Relaxed structures from a DFT study of CHCHNH2 adsorbed on Ni/Si-terminated NiSi(010) (axes b < a < c)

They can include metastable forms and reference structures, such as a clean host or a free molecule. Learned potentials proposed many of the starting structures, and made any amorphous part.

A slab (C2H4NNi40Si40), relaxed in rev-vdW-DF2 with the first 32 atoms held:
87
Lattice="11.2008 0 0 -5.6004 10.3126 0 0 0 22.5" pbc="T T F"
Ni 1.742 0.04 6
Ni 7.342 0.04 6
Si -0.473 0.931 6
Si 5.128 0.931 6
Ni 1.058 2.618 6
Ni 6.659 2.618 6
Si 3.273 3.509 6
Si 8.873 3.509 6
Ni 1.742 5.196 6
Ni 7.343 5.196 6
Si -0.473 6.087 6
Si 5.128 6.087 6
Ni 1.058 7.774 6
Ni 6.659 7.774 6
Si -2.328 8.666 6
Si 3.273 8.666 6
Si 2.328 1.647 7.682
Si 7.928 1.647 7.682
Ni -1.058 2.538 7.682
Ni 4.542 2.538 7.682
Si 0.473 4.225 7.682
Si 6.073 4.225 7.682
Ni -1.742 5.117 7.682
Ni 3.858 5.117 7.682
Si -3.273 6.803 7.682
Si 2.328 6.803 7.682
Ni -1.058 7.695 7.682
Ni 4.542 7.695 7.682
Si 0.473 9.382 7.682
Si 6.073 9.382 7.682
Ni -1.742 10.273 7.682
Ni 3.858 10.273 7.682
Ni 1.039 2.617 9.337
Si 3.228 3.508 9.313
Si 8.86 3.524 9.334
Si 5.157 6.115 9.313
Ni 6.672 7.795 9.339
Si 3.264 8.711 9.344
Ni 1.744 0.042 9.381
Ni 7.34 0.053 9.381
Si -0.474 0.904 9.364
Si 5.142 0.912 9.352
Ni 6.677 2.619 9.394
Ni 1.72 5.212 9.367
Ni 7.361 5.212 9.361
Si -0.487 6.09 9.372
Ni 1.033 7.788 9.357
Si -2.309 8.658 9.376
Ni 4.529 2.527 10.936
Ni 3.861 5.14 10.917
Si 2.346 1.677 11.033
Ni -1.071 2.528 10.951
Si 5.992 4.262 10.975
Si -3.277 6.794 11.049
Si 2.354 6.842 10.989
Ni 4.524 7.727 10.968
Si 6.064 9.377 11.038
Ni -1.745 10.26 11.041
Si 7.972 1.632 11.094
Si 0.49 4.173 11.05
Ni -1.72 5.105 11.081
Ni -1.104 7.652 11.124
Si 0.437 9.33 11.053
Ni 3.912 10.294 11.143
Ni 1.719 0.095 12.531
Ni 6.575 2.68 12.473
Ni 1.87 5.242 12.491
Ni 7.2 5.261 12.533
Ni 7.317 0.027 12.562
Si 5.206 0.906 12.627
Si 3.289 3.495 12.62
Si 8.688 3.545 12.608
Ni 1.057 7.738 12.589
Ni 6.605 7.791 12.57
Ni 1.156 2.699 12.664
Si -0.296 5.903 12.704
Si 5.061 6.092 12.667
Si 3.181 8.588 12.68
Si -2.473 8.655 12.695
Si -0.378 1.034 12.787
C -0.33 2.391 14.066
C -1.395 3.442 14.179
N -0.837 4.895 14.348
H -1.555 5.448 14.841
H 0 4.861 14.95
H 0.151 2.122 15.021
H 9.177 3.288 15.074

A slab (C2H4NNi40Si40), relaxed in rev-vdW-DF2 with the first 32 atoms held:
87
Lattice="11.2008 0 0 -5.6004 10.3126 0 0 0 22.5" pbc="T T F"
Ni 1.742 0.04 6
Ni 7.342 0.04 6
Si -0.473 0.931 6
Si 5.128 0.931 6
Ni 1.058 2.618 6
Ni 6.659 2.618 6
Si 3.273 3.509 6
Si 8.873 3.509 6
Ni 1.742 5.196 6
Ni 7.343 5.196 6
Si -0.473 6.087 6
Si 5.128 6.087 6
Ni 1.058 7.774 6
Ni 6.659 7.774 6
Si -2.328 8.666 6
Si 3.273 8.666 6
Si 2.328 1.647 7.682
Si 7.928 1.647 7.682
Ni -1.058 2.538 7.682
Ni 4.542 2.538 7.682
Si 0.473 4.225 7.682
Si 6.073 4.225 7.682
Ni -1.742 5.117 7.682
Ni 3.858 5.117 7.682
Si -3.273 6.803 7.682
Si 2.328 6.803 7.682
Ni -1.058 7.695 7.682
Ni 4.542 7.695 7.682
Si 0.473 9.382 7.682
Si 6.073 9.382 7.682
Ni -1.742 10.273 7.682
Ni 3.858 10.273 7.682
Ni 1.758 0.043 9.341
Si -0.458 0.939 9.345
Si 5.144 0.933 9.343
Si 3.24 3.512 9.336
Si 5.153 6.108 9.326
Ni 6.675 7.793 9.343
Si 3.259 8.68 9.329
Ni 7.347 0.055 9.35
Ni 1.045 2.629 9.357
Ni 6.673 2.627 9.387
Si 8.883 3.518 9.367
Ni 1.713 5.205 9.395
Ni 7.36 5.206 9.375
Si -0.496 6.093 9.378
Ni 1.039 7.783 9.362
Si -2.312 8.658 9.367
Si 2.342 1.627 11.027
Ni 4.51 2.521 10.992
Si 5.989 4.236 10.986
Ni 3.852 5.136 10.959
Si 2.377 6.854 11.001
Ni 4.544 7.72 10.978
Si 0.463 9.379 11.027
Si 6.099 9.372 11.028
Ni -1.722 10.266 11.016
Ni 3.89 10.27 11.003
Si 7.966 1.638 11.069
Ni -1.084 2.526 11.059
Si 0.439 4.191 11.065
Ni -1.721 5.118 11.114
Si -3.257 6.819 11.052
Ni -1.078 7.695 11.112
Ni 6.612 2.67 12.493
Ni 7.236 5.245 12.496
Ni 1.794 5.254 12.49
Ni 1.758 0.068 12.589
Ni 7.345 0.054 12.57
Si -0.353 0.881 12.623
Ni 1.093 2.636 12.575
Si 3.215 3.499 12.639
Ni 1.129 7.84 12.563
Ni 6.647 7.8 12.592
Si 5.207 0.905 12.655
Si 8.734 3.545 12.713
Si -0.308 6.102 12.654
Si 5.128 6.09 12.657
Si -2.408 8.668 12.721
Si 3.266 8.656 12.693
H -2.153 6.176 14.282
C -1.62 3.475 14.398
N -1.166 5.882 14.436
H 9.663 2.518 14.925
C -1.101 4.54 15.022
H -0.736 6.572 15.065
H -0.565 4.501 15.971

A slab (C2H4NNi40Si40), relaxed in rev-vdW-DF2 with the first 32 atoms held:
87
Lattice="11.2008 0 0 -5.6004 10.3126 0 0 0 22.5" pbc="T T F"
Ni 1.742 0.04 6
Ni 7.342 0.04 6
Si -0.473 0.931 6
Si 5.128 0.931 6
Ni 1.058 2.618 6
Ni 6.659 2.618 6
Si 3.273 3.509 6
Si 8.873 3.509 6
Ni 1.742 5.196 6
Ni 7.343 5.196 6
Si -0.473 6.087 6
Si 5.128 6.087 6
Ni 1.058 7.774 6
Ni 6.659 7.774 6
Si -2.328 8.666 6
Si 3.273 8.666 6
Si 2.328 1.647 7.682
Si 7.928 1.647 7.682
Ni -1.058 2.538 7.682
Ni 4.542 2.538 7.682
Si 0.473 4.225 7.682
Si 6.073 4.225 7.682
Ni -1.742 5.117 7.682
Ni 3.858 5.117 7.682
Si -3.273 6.803 7.682
Si 2.328 6.803 7.682
Ni -1.058 7.695 7.682
Ni 4.542 7.695 7.682
Si 0.473 9.382 7.682
Si 6.073 9.382 7.682
Ni -1.742 10.273 7.682
Ni 3.858 10.273 7.682
Ni 1.763 0.04 9.335
Ni 7.348 0.053 9.341
Si -0.455 0.941 9.343
Si 5.147 0.935 9.342
Si 3.246 3.516 9.341
Si 5.15 6.1 9.329
Ni 6.675 7.789 9.342
Si 3.251 8.678 9.321
Ni 1.047 2.636 9.371
Ni 6.673 2.633 9.394
Si 8.88 3.524 9.36
Ni 1.715 5.205 9.396
Ni 7.356 5.206 9.374
Si -0.493 6.095 9.376
Ni 1.039 7.782 9.36
Si -2.306 8.653 9.373
Si 2.362 1.617 11.008
Ni -1.087 2.533 11.049
Ni 4.526 2.527 11
Si 5.997 4.255 11.013
Ni 3.851 5.137 10.98
Si -3.267 6.816 11.046
Si 2.364 6.842 11.009
Ni 4.537 7.719 10.953
Si 0.471 9.369 11.032
Si 6.08 9.388 11.008
Ni -1.711 10.261 11.016
Ni 3.888 10.264 10.997
Si 7.952 1.606 11.054
Si 0.423 4.227 11.09
Ni -1.726 5.133 11.102
Ni -1.076 7.684 11.123
Ni 1.089 2.617 12.536
Ni 6.616 2.658 12.502
Ni 1.767 5.259 12.521
Ni 7.226 5.279 12.544
Ni 7.359 0.041 12.583
Ni 1.753 0.067 12.567
Si -0.366 0.881 12.633
Si 3.184 3.496 12.619
Si 8.688 3.557 12.597
Ni 1.129 7.83 12.563
Ni 6.624 7.824 12.56
Si 5.22 0.892 12.658
Si 5.099 6.128 12.675
Si 3.276 8.635 12.694
Si -2.424 8.66 12.692
Si -0.382 6.123 12.779
H -0.581 3.268 14.09
N -1.563 3.532 14.35
C -1.151 5.915 14.497
H 9.266 2.754 14.91
C -1.614 4.793 15.065
H -1.196 6.817 15.117
H -2.062 4.739 16.058

A slab (C2H4NNi40Si40), relaxed in rev-vdW-DF2 with the first 32 atoms held:
87
Lattice="11.2008 0 0 -5.6004 10.3126 0 0 0 22.5" pbc="T T F"
Ni 1.742 0.04 6
Ni 7.342 0.04 6
Si -0.473 0.931 6
Si 5.128 0.931 6
Ni 1.058 2.618 6
Ni 6.659 2.618 6
Si 3.273 3.509 6
Si 8.873 3.509 6
Ni 1.742 5.196 6
Ni 7.343 5.196 6
Si -0.473 6.087 6
Si 5.128 6.087 6
Ni 1.058 7.774 6
Ni 6.659 7.774 6
Si -2.328 8.666 6
Si 3.273 8.666 6
Si 2.328 1.647 7.682
Si 7.928 1.647 7.682
Ni -1.058 2.538 7.682
Ni 4.542 2.538 7.682
Si 0.473 4.225 7.682
Si 6.073 4.225 7.682
Ni -1.742 5.117 7.682
Ni 3.858 5.117 7.682
Si -3.273 6.803 7.682
Si 2.328 6.803 7.682
Ni -1.058 7.695 7.682
Ni 4.542 7.695 7.682
Si 0.473 9.382 7.682
Si 6.073 9.382 7.682
Ni -1.742 10.273 7.682
Ni 3.858 10.273 7.682
Si 3.255 3.469 9.349
Ni 1.756 5.194 9.328
Si -0.407 6.077 9.295
Si 5.165 6.122 9.306
Si -2.388 8.707 9.286
Ni 7.381 0.045 9.363
Ni 1.712 0.069 9.366
Si -0.495 0.923 9.395
Si 5.127 0.991 9.351
Ni 1.053 2.634 9.398
Ni 6.681 2.624 9.376
Si 8.877 3.473 9.352
Ni 7.343 5.188 9.357
Ni 1.094 7.797 9.37
Ni 6.627 7.809 9.36
Si 3.317 8.666 9.405
Ni -1.093 7.71 10.83
Ni -1.734 5.105 10.887
Ni 3.884 5.112 10.855
Si 0.398 9.437 10.944
Si 6.051 4.212 11.038
Si -3.219 6.826 10.956
Ni -1.748 10.307 10.969
Si 7.998 1.602 11.052
Si 2.324 1.659 11.064
Ni -1.009 2.541 11.075
Ni 4.467 2.583 11.134
Si 0.469 4.306 11.085
Si 2.302 6.718 11.064
Si 6.088 9.331 11.1
Ni 4.505 7.648 11.158
Ni 3.935 10.238 11.183
Ni 0.846 7.833 12.409
Ni 7.288 0.017 12.542
Ni 6.686 2.617 12.517
Ni 7.449 5.232 12.469
Ni 1.848 0.027 12.579
Si 5.189 0.903 12.65
Ni 1.193 2.776 12.613
Si 8.814 3.473 12.646
Si -0.63 6.125 12.63
Ni 6.765 7.748 12.569
Si -2.275 8.573 12.647
Si -0.215 0.989 12.676
Si 5.287 5.975 12.652
Si 3.019 8.505 12.687
Si 3.296 3.849 12.8
Ni 1.573 5.4 12.782
C 4.169 5.144 13.974
C 2.898 5.95 14.211
N 3.203 7.463 14.37
H 4.116 7.592 14.836
H 4.737 4.846 14.875
H 2.481 7.865 14.984
H 2.401 5.653 15.148

A slab (C2H4NNi40Si40), relaxed in rev-vdW-DF2 with the first 32 atoms held:
87
Lattice="11.2008 0 0 -5.6004 10.3126 0 0 0 22.5" pbc="T T F"
Ni 1.742 0.04 6
Ni 7.342 0.04 6
Si -0.473 0.931 6
Si 5.128 0.931 6
Ni 1.058 2.618 6
Ni 6.659 2.618 6
Si 3.273 3.509 6
Si 8.873 3.509 6
Ni 1.742 5.196 6
Ni 7.343 5.196 6
Si -0.473 6.087 6
Si 5.128 6.087 6
Ni 1.058 7.774 6
Ni 6.659 7.774 6
Si -2.328 8.666 6
Si 3.273 8.666 6
Si 2.328 1.647 7.682
Si 7.928 1.647 7.682
Ni -1.058 2.538 7.682
Ni 4.542 2.538 7.682
Si 0.473 4.225 7.682
Si 6.073 4.225 7.682
Ni -1.742 5.117 7.682
Ni 3.858 5.117 7.682
Si -3.273 6.803 7.682
Si 2.328 6.803 7.682
Ni -1.058 7.695 7.682
Ni 4.542 7.695 7.682
Si 0.473 9.382 7.682
Si 6.073 9.382 7.682
Ni -1.742 10.273 7.682
Ni 3.858 10.273 7.682
Ni 1.755 0.051 9.34
Si -0.457 0.924 9.347
Si 5.145 0.927 9.339
Ni 6.649 2.623 9.339
Si 3.27 3.529 9.346
Si 8.842 3.52 9.33
Ni 1.055 7.785 9.338
Si -2.336 8.668 9.345
Ni 7.35 0.051 9.373
Ni 1.069 2.63 9.395
Ni 1.743 5.209 9.381
Ni 7.336 5.212 9.365
Si -0.492 6.104 9.36
Si 5.123 6.095 9.361
Ni 6.649 7.787 9.378
Si 3.276 8.671 9.358
Ni -1.087 2.528 10.966
Ni 4.538 2.528 11.005
Si 6.08 4.186 11.014
Si 0.386 4.255 11.007
Ni -1.785 5.118 11.047
Si 2.341 6.818 11.025
Ni -1.09 7.702 11.027
Si 0.485 9.342 11.034
Si 6.057 9.414 11.019
Ni -1.711 10.267 11.015
Ni 3.875 10.283 11.049
Si 2.366 1.618 11.056
Si 7.894 1.681 11.086
Ni 3.917 5.127 11.097
Si -3.278 6.803 11.063
Ni 4.52 7.708 11.065
Ni 1.025 2.669 12.49
Ni 1.677 5.256 12.509
Ni 6.661 7.851 12.542
Ni 7.376 0.046 12.568
Ni 1.725 0.077 12.594
Si 5.29 0.867 12.596
Si 3.134 3.548 12.581
Ni 7.352 5.163 12.626
Ni 1.053 7.782 12.586
Si -0.418 0.941 12.69
Si 8.864 3.432 12.666
Si -0.444 6.07 12.707
Si 5.179 6.126 12.723
Si 3.185 8.619 12.719
Si -2.395 8.663 12.694
Ni 6.611 2.724 12.791
C 5.865 5.038 14.061
N 4.066 3.318 14.257
C 5.55 3.616 14.263
H 3.929 2.329 14.529
H 6.403 5.521 14.892
H 3.576 3.9 14.959
H 5.972 3.205 15.193
